Simulation summary

At the HSE06-D3(BJ)//r2SCAN+rVV10 with a CCSD(T) cluster correction level, the etch step (*O)3SiCl + HCl(g) + H2O(g) → (*O)2SiCl2 + *OH + H2O(g) (HCl breaking the Si-O back bond, with H2O as the proton's relay) on α-cristobalite SiO2(101) with 4.9 Cl per nm² (1.63 nm² cell) (remark: not checked against measurements; a better way to the gas may need less) shows a desorption energy of the gas-phase product of 0.37 eV.